Computed values

According to r2SCAN+rVV10, a surface Ir atom (bonded to 9 Ir, and to O of the adsorbate; level with the adsorbate-free surface's top heavy atom; one of 2 alike) beside intact adsorbed CF3COOH on bare Ir(111) (coverage 0.98 per nm²) has a shortest Ir–Ir bond length of 2.65 Å, a max. Ir-Ir bond distance of 2.79 Å and a length of the Ir-O bond to the adsorbed species of 2.18 Å.